[PET-OMat-S (machine-learned potential)] LuAgMo₂O₈ in P-3m1, no. 164, pressure: 15 GPa: volume = 14.0 Å³/atom
[PBEsol] YbNiIn₅ in P4/mmm, no. 123: formation energy = -0.34 eV/atom